First-principles data

rhombohedral TiSb3S8 (space group R-3m) / r2SCAN+rVV10 / occupation n_3d per Ti atom 2.6 / occupied Ti 3d band centre relative to EF -2.81 eV / occupation n_5s per Sb atom 1.7 / occupied Sb 5s band centre relative to EF -9.62 eV / occupation n_5p per Sb atom 2.4 / occupation n_3p per S atom 4.5